First-principles data

C5H8N4O4 (Cc), under 4 GPa
functional: r2SCAN+D3(BJ)
volumetric strain: -12.51 %